Compound; Space group; System; Theory; Remark; Result
WCr2; -; (001) film, about 13 Å thick, with Mo for the outermost Cr; PBEsol; -; "average nearest-neighbor distance 2.550 Å; thickness t measured between outermost atomic centres 11.98 Å; nearest-neighbour separation between a substitutional atom and the host film 2.618 Å"
Pb2CdSSe2; Imm2, #44; neutral lead vacancy (V_Pb) (site 1 of 2), pure-element reservoirs, 30-atom supercell; HSE06; doubtful: it includes the strain energy of another functional's geometry; formation enthalpy 2.39 eV